Bis(ethylcyclopentadienyl)ruthenium adsorbed on a full inhibitor layer of 1,2,4-triazole (bound by triazole + NH2* → C2H2N3* + NH3; 3.4 per nm²) on amorphous Si3N4 with 4.3 NH2 and 4.3 NH per 100 Å² of surface (1.16 nm² cell) was studied in r2SCAN+rVV10 (remark: not checked against measurements; one patch of a glass that a learned potential made; the slab has a lower form), where its molecular ΔE_ads (negative for binding) equals -0.89 eV.